First-principles data

gaseous [Cd(NEtMe)2]2 was studied in PBE0-D3(BJ), where its smallest Cd-N interatomic distance, central atom to ligand equals 2.032 angstrom, its longest Cd–N distance from central atom to ligand equals 2.279 angstrom, its intrinsic atomic orbital charge on the central Cd equals 1.34 e, its QTAIM charge on the central Cd equals 1.05 e and its separation of the two central atoms equals 3.210 angstrom.